[RPBE] Co (P6_3/mmc, #194), in uniaxial strain normal to (11-20), lateral lattice held (remark: past the first instability in PBEsol): true tensile stress (at 60% tensile strain) = 27.3 GPa, true tensile stress (at 63% tensile strain) = 27.4 GPa, true tensile stress (at 66% tensile strain) = 27.4 GPa, true tensile stress (at 67.5% tensile strain) = 26.9 GPa, true tensile stress (at 69% tensile strain) = 24.5 GPa
[r²SCAN] Mo (Im-3m), ordered alloy with Cd on 1 of 16 Mo sites, neutral Mo15Cd cell of symmetry Pm-3m, in tension along [100], other stresses relaxed: true tensile stress (at 1% tensile strain) = 3.17 GPa, true tensile stress (at 2.5% tensile strain) = 7.57 GPa, true tensile stress (at 5% tensile strain) = 13.9 GPa, true tensile stress (at 7.5% tensile strain) = 18.9 GPa, true tensile stress (at 10% tensile strain) = 22.4 GPa, true tensile stress (at 11.2% tensile strain) = 23.1 GPa
[r²SCAN] GaSb (F-43m, #216), under a constant hydrostatic pressure of 4 GPa, in tension along [111], other stresses relaxed, stress and strain counted from the hydrostatic state: true tensile stress (at 1% tensile strain) = 1.19 GPa, true tensile stress (at 2.5% tensile strain) = 2.84 GPa, true tensile stress (at 5% tensile strain) = 5.60 GPa, true tensile stress (at 7.5% tensile strain) = 8.12 GPa, true tensile stress (at 10% tensile strain) = 10.3 GPa, true tensile stress (at 12.5% tensile strain) = 12.1 GPa
[PBEsol] Ru (P63/mmc), ordered alloy with Cd on 1 of 16 Ru sites, neutral Ru15Cd cell of symmetry P-6m2, in tension along [0001], other stresses relaxed: true tensile stress (at 1% tensile strain) = 4.86 GPa, true tensile stress (at 2.5% tensile strain) = 11.6 GPa, true tensile stress (at 5% tensile strain) = 21.1 GPa, true tensile stress (at 7.5% tensile strain) = 27.9 GPa, true tensile stress (at 10% tensile strain) = 31.3 GPa, true tensile stress (at 12.5% tensile strain) = 32.5 GPa